Calculated properties

compound	space group	case	method	remark	result
ordered NbW0.5Mo0.5	-	film, in (110) orientation,, about 9 Å thick	MS0	-	density of states within about 0.2 eV of the Fermi level 0.871 states/eV per atom
ZnPtSr(11-20) surface	P-6m2, hexagonal	8.6 Å film	optB88-vdW	doubtful: it includes the strain energy of another functional's geometry	surface energy 0.97 J/m2
W6Ta(100) surface	I4/mmm, tetragonal	7.9 Å film	GGA-PBEsol	-	work function 4.24 eV
BiCsO2	C2/c, monoclinic	point defect Pb_{Bi}, 1 in 8	GGA-PBEsol	-	theoretical widest gap near the Fermi level 1.926 eV; theoretical gap between filled and empty levels 0.241 eV
AlSCl	-	neutral point defect V_{Al} in a sheet, 36-atom cell	GGA-PBEsol	doubtful	ionization potential 7.78 eV
Zn2AuPt5	Pbam, orthorhombic	neutral point defect V_{Au}, 32-atom cell, from the pure elements	SOGGA	doubtful: it includes the strain energy of another functional's geometry	formation energy 1.83 eV
Ga4CoIrSc2	Amm2, orthorhombic	-	BLYP	-	density of states within about 0.2 eV of the Fermi level 0.702 states/eV per atom
Nb2TaSiC4	P3m1, trigonal	point defect B_{C} (next to 3 Nb and 1 Si), 1 in 16	PET-OMAD-S (machine-learned potential)	-	substitution energy 1.01 eV
Ti2FePt	P4/mmm	(110) surface, 6.0 Å film	r2SCAN meta-GGA	-	density of states within about 0.2 eV of the Fermi level 0.646 states/eV per atom
Ni7Pt3	Pmm2, orthorhombic	-	GGA-PBEsol	-	bulk modulus 240 GPa
Ni7HfAs2(100) surface	I4/mmm, tetragonal	3.7 Å film	GGA-PBEsol	-	theoretical band gap 0.00 eV
Ga2Pd2PtRh	-	film, in (110) orientation,, about 7 Å thick (on the ordered crystal's own axes), with In for the outermost Ga	SG4	-	work function 4.35 eV